DFT results

| Crystal | Symmetry | Functional | Hyperbolic spectral bandwidth Δ(ħω) [eV] | Average interband contribution to Im(ε) in the 800–2500 nm range |
|---|---|---|---|---|
| As1 Hf1 Ti1 | I4/mmm, no. 139 | r²SCAN | 0.00 | 30 |
| Al2 Ni1 Y1 | Cmcm, no. 63 | r²SCAN | 0.00 | 26 |
| Ti2RhCu | P4/mmm | r²SCAN | 0.00 | 47 |
| Al4 La1 Rh1 | Cmcm, no. 63 | r²SCAN | 0.00 | 41 |
| Bi3 Pt1 Sn1 | C2/m, no. 12 | r²SCAN+rVV10 | 0.00 | 49 |
| Am2 Pd2 Zn1 | Immm, no. 71 | r²SCAN | 0.00 | 33 |
| La2MgZn3Ga4 | P-4m2 | r²SCAN | 0.00 | 31 |
| SrScMg2In4 | R-3m | r²SCAN | 0.00 | 31 |